Calculated properties

MnS₂ (manganese disulphide) (space group #186) | MS1 | highest spin moment of any atom: 2.935 Bohr magnetons [experiment: MnS2 (pyrite, Pa-3): ordered moment = 5 μB (for Mn)]
NbGa₁₁Se₁₈ (space group #1) | r²SCAN+D3(BJ) | highest spin moment of any atom: 1.224 Bohr magnetons
Y3Fe8Ni (space group R-3m), neutral Ni-on-Fe antisite (7-fold site), 36-atom cell | HISS | highest spin moment of any atom: 3.029 Bohr magnetons
In₂Ga₅AlP₈ (space group #156), neutral phosphorus vacancy (V_{P}) (site 6 of 8), 48-atom cell | PBE0 | highest spin moment of any atom: 0.116 Bohr magnetons
NaH₃O₂ (space group #61), neutral sodium vacancy (V_{Na}), 48-atom cell | HSE06+D3(BJ) (remark: doubtful: differences from other cells or methods may come from unequal k-meshes, smearings or other settings) | highest spin moment of any atom: 0.196 Bohr magnetons
BaSr2FeO5, (010) film, about 12 Å thick (on the ordered crystal's own axes), with Se for the outermost O | HSE12 | highest spin moment of any atom: 4.099 Bohr magnetons
MgVO₃ (space group #63) | DFT-r2SCAN | highest spin moment of any atom: 0.789 Bohr magnetons
Ca₄MnHgO₆ (space group #12) | BLYP+U | highest spin moment of any atom: 4.582 Bohr magnetons
CaH₂PbO₂Br₂ (space group #8), nitrogen-for-oxygen substitution (N_{O}) (3-fold site), 1 in 8 | DFT-PBEsol (remark: doubtful: the result may have an error that comes from the set-up or the analysis) | highest spin moment of any atom: 0.182 Bohr magnetons
In3GaSe4 (space group R3m), neutral Ga vacancy, 32-atom cell | r²SCAN+D3(BJ) | highest spin moment of any atom: 0.098 Bohr magnetons
MnB4O7 (space group Cmcm), Sn substituting for B (site 1 of 2), 1 in 16 | DFT-r2SCAN | highest spin moment of any atom: 4.568 Bohr magnetons
Fe₆Co (101) surface (space group #139), 8.3 Å film | DFT-PBEsol | highest spin moment of any atom: 2.948 Bohr magnetons
KCrSeTe (11-20) surface (space group #160), 3.9 Å film | DFT-HSE06 | highest spin moment of any atom: 3.322 Bohr magnetons
Ni₂GeO₄ (nickel orthogermanate) (space group #141) | SCAN+rVV10 | highest spin moment of any atom: 1.668 Bohr magnetons [experiment: Ni2GeO4 (spinel, Fd-3m): ordered moment = 2.2 μB (for Ni, neutron diffraction)]
Cs₂PuO₂Cl₄ (dicesium plutonyl tetrachloride) (space group #12) | LDA+U | highest spin moment of any atom: 2.333 Bohr magnetons
CuSO₄ (cupric sulfate) (space group #11), sheet, 3 layers | rVV10 (remark: not the ground state) | highest spin moment of any atom: 0.600 Bohr magnetons
Hf₄VS₈Se₂ (space group #8) | HSE06+D3(BJ) | highest spin moment of any atom: 1.121 Bohr magnetons
YMn₂PN (100) surface (space group #63), 3.6 Å film | PBEsol+SOC | highest spin moment of any atom: 3.599 Bohr magnetons | maximum absolute site-resolved orbital moment m_orb: 0.018 Bohr magnetons
Sc₂V₃O₈ (100) surface (space group #12), 5.0 Å film | DFT-HSE06 | highest spin moment of any atom: 1.492 Bohr magnetons
CrFeSi (110) surface (space group #216), 5.6 Å film | TM (remark: doubtful) | highest spin moment of any atom: 2.024 Bohr magnetons
Yb₂MnSe₄ (space group #141), chromium-for-manganese substitution (Cr_{Mn}), 1 in 4 | DFT-PBEsol | highest spin moment of any atom: 3.859 Bohr magnetons
CaMnF6 (space group Fm-3m) | PBEsol+U | highest spin moment of any atom: 2.936 Bohr magnetons
BaMnCO₃F₂ (space group #176) | BEEF-vdW | highest spin moment of any atom: 4.523 Bohr magnetons
AgCoF₄ (space group #65) | DFT-PBEsol (remark: not the ground state) | highest spin moment of any atom: 2.890 Bohr magnetons
AmOCl (americium(III) oxychloride) (space group #129) | DFT-r2SCAN | highest spin moment of any atom: 5.439 Bohr magnetons
Na₂TiTeO₆ (space group #148), neutral titanium on the tellurium site (Ti_{Te}), 40-atom cell | DFT-r2SCAN | highest spin moment of any atom: 0.204 Bohr magnetons
MnFe₂Al (space group #139) | N12 | highest spin moment of any atom: 1.989 Bohr magnetons
Cr₂Ag₂SbS₆ (space group #12) | PBEsol+U+SOC | highest spin moment of any atom: 3.091 Bohr magnetons | maximum absolute site-resolved orbital moment m_orb: 0.029 Bohr magnetons
Fe₄ZnGa (110) surface (space group #12), 3.5 Å film | DFT-HSE06 (remark: doubtful: the result may have an error that comes from the set-up or the analysis) | highest spin moment of any atom: 3.055 Bohr magnetons
CrSeI (space group #59), sheet, 3 layers | r²SCAN+rVV10 | highest spin moment of any atom: 3.059 Bohr magnetons
cubic hafnium vanadate (space group #205), carbon-for-oxygen substitution (C_{O}) (next to 2 V), 1 in 28 | DFT-r2SCAN (remark: doubtful: two programs disagree under PBEsol) | highest spin moment of any atom: 0.989 Bohr magnetons
VSi₂O₆ (001) surface (space group #15), 7.5 Å film | HSE12s | highest spin moment of any atom: 1.657 Bohr magnetons